Computed values

Q: What does r²SCAN with HSE06 band edges give for a H interstitial (H_i) in AlCuSeTe (space group Cc) (remark: further charges may be stable)?
A: The ε(1+/1−) − Ev is 0.71 eV and the Ec − ε(1+/1−) is 1.45 eV.

Task: estimate the r²SCAN with HSE06 band edges result for a Mn atom occupying an Y lattice site in Gd2S3-type Y2O3 (site 4c at 0.26 0.25 0.95) (remark: further charges may be stable).
Answer: ε(3+/2+) − Ev 0.39 eV, Ec − ε(3+/2+) 3.89 eV, ε(2+/1+) − Ev 1.05 eV, Ec − ε(2+/1+) 3.22 eV, ε(1+/0) − Ev 1.92 eV and Ec − ε(1+/0) 2.36 eV

Q: What does r²SCAN with HSE06 band edges give for a C-for-P substitution (C_P) in Cu4P10Sn (space group R3m) (on the 3a site, fractional coordinates 0, 0, 0.87)?
A: The ε(0/1−) − Ev is 0.02 eV and the Ec − ε(0/1−) is 1.02 eV.

Q: What does r²SCAN with HSE06 band edges give for a vanadium-for-Ti substitution in Ruddlesden–Popper O7Sr3Ti2?
A: The ε(1+/0) − Ev is 2.28 eV, the Ec − ε(1+/0) is 1.15 eV, the ε(0/1−) − Ev is 2.94 eV and the Ec − ε(0/1−) is 0.49 eV.